Computed values

| Compound | Case | Method | Remark | VIE [eV] | Adiabatic ionization energy [eV] | Vertical electron affinity (VEA) [eV] | Adiabatic electron affinity (EA_a) [eV] | First VDE of the corresponding monoanion [eV] |
|---|---|---|---|---|---|---|---|---|
| gaseous ReBr3 | name: rhenium tribromide | r2SCAN-D4//ωB97X-D3(BJ) | not checked against measurements | 8.26 | 7.77 | 2.37 | 2.35 | 2.79 |